Computed values

1. B2 PdCu, gallium-on-copper substitution, 12.5% Ga: GGA-PBEsol electronic DOS in a window of about ±0.4 eV centered on the Fermi energy 0.482 states/eV per atom